First-principles data

At the r2SCAN meta-GGA level, Bi solute atom at the Σ3 (112) symmetric tilt grain boundary about [1-10] in fcc Cu (on a Cu site at a distance of 3.2 Å from the grain boundary plane, 1 solute atom per 0.63 nm² of boundary) (remark: this method missed its lab check) shows a segregation energy from a substitutional site in bulk Cu (negative if bound) of -0.48 eV.